Relaxed structures from a DFT study of the gas-phase oxidative addition MoCl4 + GeH4 → MoH(GeH3)Cl4

They can include metastable forms and fragments. Learned potentials proposed many of the starting structures.

A free molecule (4 Cl, 1 Ge, 4 H and 1 Mo atoms, singlet), relaxed in ωB97X-D3(BJ):
10
pbc="F F F"
Mo -0.26 0.89 -0.804
Cl -1.445 -0.822 -1.783
Cl 0.332 3.101 -0.858
Cl 1.676 0.219 -1.706
Cl -1.843 1.261 0.745
Ge 0.153 -1.141 0.761
H -1.211 -1.675 1.195
H 0.944 -2.177 -0.038
H 0.958 -0.687 1.989
H 0.695 1.031 0.499
